Simulation summary

At the hybrid DFT (HSE06) level, a random substitutional alloy of CuAlS<sub>0.5</sub>Se<sub>1.5</sub> in I-42d, tetragonal shows a calculated band gap with spin-orbit coupling of 2.45 eV and a calculated gap bowing of 0.24 eV.
According to DFT (r2SCAN), Fe<sub>3</sub>Mn(0001) in P6<sub>3</sub>/mmc, hexagonal (Fe3Mn termination above Fe3Mn) has a work function of 4.64 eV.
According to r2SCAN with HSE06 band edges, Ra on In's site in Ra2In2O5 in Ima2 (site 4b at 0.25 0.56 0.02, in the growth that favours it most) (remark: further charges may be stable) has a formation energy with Fermi level in mid gap of 1.57 eV.
At the hybrid DFT (HSE06) level, an interstitial hydrogen atom paired with aluminum-site magnesium in theta-Al<sub>2</sub>O<sub>3</sub> shows a binding energy (positive if they attract) (Fermi level at the valence band's top) of 0.27 eV, a binding energy (positive if they attract) (Fermi level at mid-gap) of 0.86 eV, a binding energy (positive if they attract) (Fermi level at the conduction band's bottom) of -0.41 eV and a binding energy (positive if they attract) (between neutral defects) of 5.70 eV.
According to DFT (r2SCAN), Co<sub>3</sub>Ga<sub>2</sub>Ge<sub>2</sub>(001) in Immm, orthorhombic (Ge termination above Co and, on the other side, Ga termination above Co) has a mean surface energy of 1.68 J/m² and a mean tensile surface stress averaged over directions of 1.8 N/m.
At the hybrid DFT (HSE06) level, an oxygen self-interstitial paired with an oxygen self-interstitial in alpha-quartz O<sub>2</sub>Si in P3<sub>2</sub>21, trigonal (remark: O_i–O_i(-3) is lower with its parts further apart; O_i–O_i(-3) may not be converged) shows a binding energy (positive if they attract) (Fermi level at the conduction band's bottom) of -4.95 eV.
At the DFT (r2SCAN) level, BaSi2-type BaGe<sub>2</sub>(100) (Ba termination above Ge) shows a surface energy of 0.51 J/m2.
At the hybrid DFT (HSE06) level, W on Ta's site in M-YTaO4 in C2/c (remark: further charges may be stable) shows a transition level above valence band (+1/0) of 3.73 eV, a transition level below conduction band (+1/0) of 1.98 eV, a transition level above valence band (0/-1) of 4.54 eV, a transition level below conduction band (0/-1) of 1.18 eV, a transition level above valence band (-1/-3) of 5.53 eV and a transition level below conduction band (-1/-3) of 0.18 eV.
According to r2SCAN+rVV10 with HSE06 band edges, antimony on the arsenic site in AsSbSe<sub>2</sub>Te in R3m, rhombohedral (in the growth that favours it most) has a formation energy with Fermi level in mid gap of 0.10 eV.
At the DFT (r2SCAN) level, a neutral strontium monovacancy in GePtSr in P2<sub>1</sub>3, cubic (Sr-rich) shows a unrelaxed formation energy of 3.57 eV and a change of net moment of 0.0 μB.
At the r2SCAN with HSE06 band edges level, a gallium monovacancy in AgGaS<sub>4</sub>Si in I-4, tetragonal (remark: further charges may be stable) shows a unpaired electrons (charge +1) of 0.00, a unpaired electrons (charge -1) of 0.00, a unpaired electrons (charge -2) of 1 and a unpaired electrons (charge -3) of 0.00.
According to DFT (r2SCAN), CaS<sub>3</sub>Sc<sub>2</sub>(0001) in P-3m1, trigonal (half a plane of Ca termination above S) has a surface energy of 1.21 J/m2.